{"compound": "LiBaBi(11-20)", "space_group": "No. 194", "system": "12.4 Å slab", "method": "SevenNet-0 (machine-learned potential)", "γ_surf [J/m2]": 0.49}
{"compound": "Ni6Zn2N", "system": "slab cut parallel to the (111) plane, thickness ≈ 12 Å, indices referred to the ordered cell", "method": "PBEsol+DMFT", "theoretical energy gap [eV]": 0.00}
{"compound": "ScInS3", "space_group": "Cmc21", "system": "sheet, 2 layers", "method": "r2SCAN+D3(BJ)", "hole effective mass m_h* harmonically averaged over directions [mₑ]": 1.340}
{"compound": "L10 FeNi(110)", "space_group": "No. 123", "system": "8.7 Å slab", "method": "r2SCAN", "net spin moment [μB/atom]": 1.80}
{"compound": "Ca4MgIn3", "space_group": "No. 166", "method": "PET-OMat-S (machine-learned potential)", "G_VRH [GPa]": 18.30, "VRH-averaged elastic modulus E [GPa]": 46.06, "elastic stiffness c11 [GPa]": 68.91, "elastic stiffness c12 [GPa]": 18.07, "elastic stiffness c13 [GPa]": 8.25, "elastic stiffness c33 [GPa]": 79.03}
{"compound": "NaTl2CrCl6(11-20)", "space_group": "No. 164", "system": "13.8 Å slab", "method": "HSE06", "ionization energy [eV]": 7.76}
{"compound": "Zr5TaZn4", "space_group": "P4/mmm", "system": "neutral Zn vacancy (next to 1 Ta, 5 Zn and 8 Zr), 40-atom cell", "method": "r2SCAN", "average outward displacement of the defect's nearest neighbors [Å]": -0.044, "greatest distance moved by any host atom [Å]": 0.106}
{"compound": "Hf2WGa2", "space_group": "No. 127", "method": "r2SCAN", "E_f [eV per atom]": -0.41}
{"compound": "ScCo4Sb2(100)", "space_group": "No. 136", "system": "7.3 Å slab", "method": "r2SCAN", "γ_surf [J/m2]": 1.05}
{"compound": "Nb2Co3Sn", "space_group": "P63/mmc", "system": "(10-10) surface, 4.3 Å film", "method": "HSE06", "electron work function [eV]": 4.04}
{"compound": "HfIrGa5", "space_group": "No. 123", "method": "r2SCAN", "unit cell dimension a [Å]": 4.220, "lattice parameter c [Å]": 6.623}
{"compound": "Ba3ScTi2O9", "space_group": "P-3m1", "system": "Sn substituting for Ti, 1 in 4", "method": "PBEsol", "remark": "doubtful", "substitution energy [eV]": 4.59}
{"compound": "Rb3ScF6", "space_group": "Fm-3m", "method": "rSCAN", "remark": "doubtful: it includes the strain energy of another functional's geometry", "E_f [eV per atom]": -3.52}
{"compound": "V2CoNiSi2(11-20)", "space_group": "No. 166", "system": "3.8 Å slab", "method": "PBEsol+DMFT", "largest paramagnetic-state d-shell local moment at long times [Bohr magnetons]": 2.038, "max. d-shell μ_inst [Bohr magnetons]": 2.695}
{"compound": "D03 Fe3Ga", "space_group": "Fm-3m", "system": "Ge substituting for Ga, 1 in 8", "method": "PBEsol", "electronic density of states near the Fermi level (within about 0.4 eV) [states/eV per atom]": 0.966, "spin polarization ratio near the Fermi energy [%]": -22.60, "net spin magnetization integrated over the cell [Bohr magnetons]": 46.49, "maximum atom-resolved spin moment [Bohr magnetons]": 2.447}
{"compound": "Ti4AuZn(110)", "space_group": "No. 123", "system": "8.5 Å slab", "method": "r2SCAN+SOC", "electron work function [eV]": 4.26}
{"compound": "β-HgS", "space_group": "F-43m", "system": "Rh substituting for Hg, 1 in 16", "method": "LDA", "remark": "doubtful: it includes the strain energy of another functional's geometry", "substitution energy [eV]": 1.41}
{"compound": "HfIr4Al3", "space_group": "No. 123", "system": "neutral vacant Hf site, 32-atom simulation cell", "method": "HSE06", "electronic density of states near the Fermi level (within about 0.4 eV) [states/eV per atom]": 0.222}
{"compound": "double perovskite Cs2AgAuCl6", "space_group": "No. 139", "system": "substitutional I on the Cl site (next to 1 Ag), site fraction 1/24", "method": "SevenNet-0 (machine-learned potential)", "substitution energy [eV]": 0.58}
{"compound": "Ba2SrAg", "space_group": "R3m", "system": "neutral Sr vacancy, 28-atom cell", "method": "r2SCAN", "electronic density of states near the Fermi level (within about 0.4 eV) [states/eV per atom]": 1.205}
{"compound": "Ni2Cu3Al3(10-10)", "space_group": "No. 189", "system": "16.8 Å slab", "method": "LDA", "electron work function [eV]": 4.84}
{"compound": "strontium copper oxychloride", "space_group": "No. 139", "system": "neutral vacant O site, 35-atom simulation cell", "method": "PBEsol", "electronic density of states near the Fermi level (within about 0.4 eV) [states/eV per atom]": 0.102}
{"compound": "ReSTe", "space_group": "No. 119", "system": "substitutional Ce on the Re site, site fraction 1/8", "method": "r2SCAN", "lattice parameter c [Å]": 10.62, "⟨d⟩ from the doped site to its 3 NNs [Å]": 2.618, "relative change in volume per atom [%]": 6.111}
{"compound": "Ga3Al2As5(100)", "space_group": "No. 119", "system": "6.0 Å slab", "method": "LDA", "remark": "doubtful: it includes the strain energy of another functional's geometry", "γ_surf [J/m2]": 0.90}